| crystal | space group | system | functional | density of states within about 0.2 eV of the Fermi level [states/eV per atom] |
|---|---|---|---|---|
| PdAuIn4 | #123 | (101) facet, slab thickness = 11.1 Å | r²SCAN+D3(BJ)-ATM | 0.461 |
| BaMg5Ga2 | #71 | (100) facet, slab thickness = 11.2 Å | LDA | 0.549 |
| SrCu2In5 | C2/m | (001) surface, 12.1 Å film | GGA-PBEsol | 0.405 |
| Sc5Al3 | #123 | (110) facet, slab thickness = 11.0 Å | GGA-PBEsol | 1.190 |
| Ag3CuAl2 | #99 | (110) facet, slab thickness = 8.6 Å | HSEsol | 0.254 |
| Pd5Ag | #123 | (101) facet, slab thickness = 10.7 Å | GGA-PBEsol | 1.709 |
| Ir2Cu3 | R-3m | - | r²SCAN | 0.619 |
| WMo | - | (100) film, about 8 Å thick, with Ta for the outermost Mo | rev-vdW-DF2 | 0.871 |
| Ti2Ru | #63 | (010) facet, slab thickness = 19.8 Å | HSE | 0.706 |
| Sc4TiIr5 | #123 | (110) facet, slab thickness = 8.7 Å | HSE | 0.490 |
| LaZnSi | P-6m2 | (11-20) surface, 4.2 Å film | HSE | 0.928 |
| BaPb3 | #166 | (0001) facet, slab thickness = 5.7 Å | rev-vdW-DF2 | 0.516 |